{"formula": "CaAuSb(11-20) surface", "sg": "P63mc, #186", "case": "7.0 Å film", "xc": "rVV10", "remark": "doubtful: it includes the strain energy of another functional's geometry", "surface formation energy [J/m²]": 0.80}
{"formula": "Ti3MoGa2(110) surface", "sg": "P4/mmm, #123", "case": "11.3 Å film", "xc": "r²SCAN", "electron work function [eV]": 4.50}
{"formula": "Sr4SbTe2Cl(100) surface", "sg": "I4/mmm, #139", "case": "6.5 Å film", "xc": "GGA-PBEsol", "E_vac − E_VBM [eV]": 3.90}
{"formula": "MnBiSe2I", "sg": "C2/m, #12", "case": "Sb atom occupying a Bi lattice site, 1 in 6", "xc": "r²SCAN", "remark": "not the ground state", "net spin magnetization integrated over the cell [μB]": 30, "largest single-site spin moment (m_max) [μB]": 4.585}
{"formula": "CaMgLa2", "sg": "P4/mmm", "case": "Zr substituting for Ca, 1 in 8", "xc": "AM05", "electronic density of states near the Fermi level (within about 0.4 eV) [states/eV per atom]": 1.289}
{"formula": "Y2IrSi(010) surface", "sg": "Amm2, #38", "case": "8.3 Å film", "xc": "HSE12", "electronic density of states near the Fermi level (within about 0.2 eV) [states/eV per atom]": 0.432}
{"formula": "V2MoAu(110) surface", "sg": "P4/mmm, #123", "case": "8.8 Å film", "xc": "r²SCAN", "⟨d_NN⟩ [Å]": 2.533, "slab thickness between the outermost nuclei [Å]": 6.721, "smallest interatomic separation [Å]": 2.459}
{"formula": "NbVO5", "sg": "P21/m, #11", "xc": "GGA-PBEsol", "m_e* [m_e]": 1.71}
{"formula": "MgGdAg", "sg": "P-62m, #189", "xc": "GGA-PBEsol", "remark": "not the ground state", "E_f [eV per atom]": -0.28}
{"formula": "W3MoCu2Al10", "sg": "P4/mmm, #123", "case": "Ge atom occupying an Al lattice site (next to 6 Al, 2 Cu, 1 Mo and 3 W), 1 in 20", "xc": "r²SCAN", "lattice parameter along the a axis [Å]": 5.320, "lattice parameter c [Å]": 8.184, "doped-site bond distance d_avg, averaged over the 12 nearest neighbours [Å]": 2.761, "ΔV/V (per-atom volumes) [%]": -0.019}
{"formula": "CrIr4(001) surface", "sg": "I4/m, #87", "case": "3.8 Å film", "xc": "GGA-PBEsol", "electronic density of states near the Fermi level (within about 0.2 eV) [states/eV per atom]": 1.594, "spin polarization near the Fermi level [%]": 15.81, "largest single-site spin moment (m_max) [μB]": 2.143}
{"formula": "YCu4Ga6", "sg": "P-6m2", "case": "Cd substituting for Ga (12-fold site), 1 in 18", "xc": "MS0", "electronic density of states near the Fermi level (within about 0.4 eV) [states/eV per atom]": 0.300}
{"formula": "Zr2TiAu(110) surface", "sg": "P4/mmm, #123", "case": "8.8 Å film", "xc": "HSE", "computed band gap E_g [eV]": 0.00}
{"formula": "NbTeI3", "sg": "P2/c, #13", "case": "freestanding sheet, 2 layers", "xc": "vdW-DF3-opt1", "computed band gap E_g [eV]": 0.48}
{"formula": "P4N6O", "sg": "Pnnm, #58", "case": "As atom occupying a P lattice site (next to 4 N), 1 in 16", "xc": "DD-r²SCANH", "computed largest eigenvalue gap in the neighborhood of the Fermi level [eV]": 7.296, "computed HOMO-LUMO gap [eV]": 7.296}
{"formula": "Sn2O3", "sg": "C2/m, #12", "case": "freestanding sheet, 2 layers", "xc": "r²SCAN+D3(BJ)", "cleaving energy [J/m²]": 0.35}
{"formula": "Ga2NAs", "sg": "Pm, #6", "case": "neutral As-on-N antisite (site 2 of 3), 24-atom cell, from the pure elements", "xc": "DFT-LDA", "remark": "doubtful: it includes the strain energy of another functional's geometry", "defect formation enthalpy ΔH_f [eV]": 0.01}
{"formula": "BaAu2GeTe4(010) surface", "sg": "I222, #23", "case": "4.0 Å film", "xc": "PBEsol+D3(BJ)", "electron affinity [eV]": 3.63}
{"formula": "InBP2(11-20) surface", "sg": "R3m, #160", "case": "3.6 Å film", "xc": "HSE", "computed smallest valence-to-conduction band gap at the same k-point [eV]": 1.753}
{"formula": "CsK2At3", "sg": "P-3m1", "case": "(10-10) surface, 9.0 Å film", "xc": "HSE", "computed band gap E_g [eV]": 3.11}
{"formula": "Pb2TaRuO6(11-20) surface", "sg": "R-3, #148", "case": "5.6 Å film", "xc": "HSE", "E_vac − E_VBM [eV]": 4.94}
{"formula": "MgFeRhPt", "sg": "F-43m", "case": "(110) surface, 4.3 Å film", "xc": "GGA-PBEsol", "surface formation energy [J/m²]": 1.64}
{"formula": "Ti2TaGe", "sg": "P4/mmm", "case": "(110) surface, 11.7 Å film", "xc": "HSE12+SOC", "computed band gap E_g [eV]": 0.00}
{"formula": "Sr2As(100) surface", "sg": "I4/mmm, #139", "case": "9.5 Å film", "xc": "HSE", "computed band gap E_g [eV]": 0.00}
{"formula": "Nb2RhS6", "case": "neutral S monovacancy (site 1 of 3) in a sheet, 45-atom cell", "xc": "GGA-PBEsol", "electron work function [eV]": 5.75}
{"formula": "La5Ru2Zn", "sg": "Fmmm, #69", "case": "Ba atom occupying a La lattice site (3-fold site), 1 in 20", "xc": "GGA-PBEsol", "energy of substitution [eV]": 0.67}
{"formula": "TiHg(101) surface", "sg": "P4/mmm, #123", "case": "14.4 Å film", "xc": "HSE", "electron work function [eV]": 4.45}
{"formula": "La2NiGa8", "sg": "Cmmm", "case": "Sc substituting for La, 1 in 6", "xc": "GGA-PBEsol", "electronic density of states near the Fermi level (within about 0.4 eV) [states/eV per atom]": 0.421}
{"formula": "LaYSbO2(100) surface", "sg": "I4mm, #107", "case": "9.8 Å film", "xc": "HSE12", "electronic density of states near the Fermi level (within about 0.2 eV) [states/eV per atom]": 0.139}
{"formula": "Hf5S5Se3Te2", "sg": "Cm", "case": "neutral Te-on-Se antisite (site 3 of 3), 30-atom cell, from the pure elements", "xc": "HSE06+D3(BJ)", "remark": "doubtful: it includes the strain energy of another functional's geometry", "defect formation enthalpy ΔH_f [eV]": 0.80}
{"formula": "La2ZnCrO6", "sg": "R-3, #148", "xc": "r²SCAN", "computed largest eigenvalue gap in the neighborhood of the Fermi level [eV]": 2.266, "computed HOMO-LUMO gap [eV]": 0.000}
{"formula": "HfSe3", "sg": "P21/m, #11", "case": "freestanding sheet, 2 layers", "xc": "mBEEF", "E_vac − E_VBM [eV]": 5.78}